DFT results

CCSD(T) embedded in RPA+ predicts that Cl hopping between interstitial positions in MgO (-1 charge state) (remark: this method missed its lab check) has an E<sub>mig</sub> for diffusion in three dimensions of 0.98 eV.

DFT (r2SCAN) predicts that vanadium hopping between interstitial positions in Si (neutral, unpaired electrons: 1) (remark: If the spin changes on the way, to 5 unpaired electrons, the barrier in r2SCAN could be as low as 1.18 eV; In HSE06 the form with 5 unpaired electrons is 0.09 eV lower, and its own barrier is 1.00 eV; If the spin changes on the way, to 3 unpaired electrons, the barrier in r2SCAN could be as low as 1.38 eV; If the spin changes on the way, to 3 unpaired electrons, the barrier in HSE06 could be as low as 1.12 eV) has a barrier to long-range migration in three dimensions of 1.61 eV.

hybrid DFT (HSE06) gives N hopping between interstitial positions in zinc blende ZnS (+1 charge state, unpaired electrons: 2) (remark: If the spin changes on the way, to 0 unpaired electrons, the barrier in r2SCAN could be as low as 1.32 eV; If the spin changes on the way, to 0 unpaired electrons, the barrier in HSE06 could be as low as 1.35 eV; In r2SCAN, in the smaller cell, this record's own spin lies at only 1.59 eV at the highest saddle of the path with 0 unpaired electrons; this method missed its lab check) an E<sub>mig</sub> for diffusion in three dimensions of 1.99 eV.

RPA+ on HSE06's orbitals gives Al migration by the interstitial mechanism in ZrO2 (monoclinic, charge +3) (remark: this method missed its lab check) a migration barrier in the (1 0 0) plane of 2.40 eV.

DFT (r2SCAN) predicts that Zn migration by the interstitial mechanism in BN (hexagonal, charge 0) (remark: this method missed its lab check) has a migration barrier in the (0 0 1) plane of 0.04 eV.

r²SCAN+rVV10 on a learned potential's paths gives vacancy-mediated Ge self-diffusion in GeAs<sub>2</sub>Te<sub>4</sub> (space group R-3m, rhombohedral) (ion charge: 2, path: the easiest) an activation barrier for hopping of 1.84 eV.

DFT (r2SCAN) gives C hopping between interstitial positions in corundum Al<sub>2</sub>O<sub>3</sub> (-2 charge state) (remark: this method missed its lab check) an E<sub>mig</sub> for diffusion in three dimensions of 2.14 eV.

hybrid DFT (HSE06) gives N migration by the interstitial mechanism in Cu2O (space group Pn-3m) (cuprite, charge +1, unpaired electrons: 2) a barrier to long-range migration in three dimensions of 1.04 eV.